DFT results

When a (01-11)-oriented surface of Ir<sub>2</sub>Cu in P-3m1, trigonal is calculated with r²SCAN, the surface energy per unit area is 2.28 J/m^2.